Q: What does HSE06 give for CsNaSiAs2 in Fddd?
A: The calculated minimum vertical gap between the valence and conduction bands is 2.08 eV and the calculated Eg (with SOC) is 1.94 eV.

Task: estimate the HSE06 result for BiGa(BO3)2 in #5.
Answer: calculated minimum vertical gap between the valence and conduction bands 5.94 eV

Task: estimate the r2SCAN+rVV10 result for AuPO3 in #51.
Answer: calculated minimum vertical gap between the valence and conduction bands 1.29 eV and calculated Eg (with SOC) 0.36 eV

Task: estimate the HSE06 result for Ca2Mg2As2Se in R-3m.
Answer: calculated minimum vertical gap between the valence and conduction bands 2.91 eV and calculated Eg (with SOC) 2.06 eV

Q: What does HSE06 give for SnB4O7 in #2?
A: The calculated minimum vertical gap between the valence and conduction bands is 4.37 eV.

Q: What does HSE06 give for Rb3TaO4 in #62?
A: The calculated minimum vertical gap between the valence and conduction bands is 5.19 eV and the calculated Eg (with SOC) is 5.16 eV.

Q: What does HSE06 give for PrAlO3 in #221 (remark: 4f levels left out)?
A: The calculated minimum vertical gap between the valence and conduction bands is 4.76 eV.

Task: estimate the HSE06 result for FeW4(N2)2(N3)22Br in #1.
Answer: calculated minimum vertical gap between the valence and conduction bands 0.56 eV